Calculated properties

Compound & Space group & System & experimental value & Functional & Remark & Result \\
\hline
InSbSeTe2 & R3m & - & - & r2SCAN+D3(BJ) & - & volume 30.1 Å³/atom \\
PbSnS2 (110) surface & P4/mmm & film thickness 14.6 Å & - & PET-OMat-S (machine-learned potential) & - & surface energy 0.16 J/m2 \\
NiW3 (111) surface & Pm-3m & film thickness 6.7 Å & - & EAM (force field) & - & surface energy 2.08 J/m2 \\
ordered Ga0.75Al0.25N & P-43m & - & Ga0.75Al0.25N (alloy): optical gap 4.2 eV (film, nanostructure, 10 K, approximate absorption edge, waveguide layer in GaN quantum dot heterostructure, photoluminescence excitation) & r2SCAN+D4 & - & computed widest gap near the Fermi level 2.584 eV; computed gap between filled and empty levels 2.584 eV \\
SnZrN2Cl2 & C2/m & two-dimensional (2D) nanosheet, number of layers: 1 & - & optB88-vdW & - & ionization potential 7.33 eV \\
MoSi2-type PdTi2 (110) surface & - & film thickness 8.8 Å & - & PBE & - & surface energy 1.92 J/m2 \\
Al2NiNb (100) surface & I-4m2 & film thickness 7.5 Å & - & PBEsol & - & density of states within about 0.2 eV of the Fermi level 0.894 states/eV per atom \\
beta-indium(II) selenide & P63/mmc & two-dimensional (2D) nanosheet, number of layers: 1 & - & PET-MAD-S 1.6+D3(BJ) (machine-learned potential) & - & cleavage energy 0.30 J/m2 \\
NbTiO4 & - & slab model of the (100) surface, t_film ≈ 10 Å, surface ∥ parent {110}_tet, S replacing the outermost O & - & PBEsol & - & mean distance to the nearest neighbour 2.005 Å; height between the outermost atoms 10.43 Å; distance from a replaced site to the nearest atom of the rest of the film 2.317 Å \\
fluorite-type lead difluoride (111) surface & - & film thickness 3.5 Å & - & rSCAN & - & ionization potential 7.17 eV \\
Ti2Cl3Br3 & R3 & sheet, 1 layer & - & PBE+D3(BJ) & - & mean distance to the nearest neighbour 2.478 Å; height between the outermost atoms 2.917 Å; lattice constant a 6.172 Å \\
Fe5Ni3 & C222 & Zn substituting for Fe (site 3 of 4), under +2% of biaxial strain in the (001) plane ({110} on the underlying cubic axes), 20% Zn & - & LDA (VWN) & - & density of states within about 0.4 eV of the Fermi level 1.060 states/eV per atom; spin polarisation near the Fermi level -40.64 %; net spin moment of the cell 11.27 μB; largest spin moment on one atom 2.493 μB \\
Sn2Si3C4Ge & R3m & - & - & LDA & doubtful: it includes the strain energy of another functional's geometry & formation energy 0.49 eV/atom \\
SnP & - & (100) film, about 12 Å thick & - & PBEsol & - & density of states within about 0.2 eV of the Fermi level 0.325 states/eV per atom \\
ordered AlP0.5As0.5 (11-20) surface & P3m1 & film thickness 5.9 Å & - & PBE+D3(BJ) & - & electron affinity 4.46 eV \\
magnesium monoxide (100) surface & P42/mnm & film thickness 13.9 Å & MgO (rock-salt, Fm-3m): ionisation energy 6.7 eV ((100) face) & AM05 & - & ionization potential 5.19 eV \\